At the r2SCAN+rVV10 level, Pt5Bi in C2/m shows a mean atomic volume of 17.0 Å³/atom.

According to r2SCAN+rVV10, Cs₂Cd₂O₃ (1 1 0) in P2₁/m, no. 11 has a surface energy γ of 0.56 J/m^2.

In the lab, BiRhTe (pyrite type) shows a density of 10.61 g/cm³ (298 K, X-ray density). At the r2SCAN+rVV10 level, BiRhTe in P2₁/c, no. 14 shows a ρ of 10.06 g/cm³, a formation energy ΔEcp relative to the most competing phases of 15 meV per atom, a cohesive energy Ec of 4.05 eV atom⁻¹ and a Fermi-level density of states of 0.22 per eV per atom.

At the r2SCAN+U level, KMnO₃ in P4mm, no. 99 shows an E_f of -1.52 eV atom⁻¹.

At the DFT (PBE) level, CsY₃Te₄ in R3̄m, no. 166 shows a mean atomic volume of 34.8 Å³/atom.

According to DFT (r2SCAN), the (001) surface of CaTa6Ru3 in P4/mmm has a WF of 2.38 eV.

At the DFT (r2SCAN) level, ReMn₃Os₂ in P4/mmm, no. 123 shows an E_f of 0.00 eV atom⁻¹.

According to DFT (r2SCAN), CuTi₃PS₄ in P2/m, no. 10 (remark: the magnetic order is undecided) has a largest atomic magnetic moment of 0.26 Bohr magnetons, a μ_0M_s of 0.02 T, an absolute value of the spin polarization at EF of 13 % and a lowest energy among non-FM spin configurations, referenced to FM of 2 meV per magnetic atom.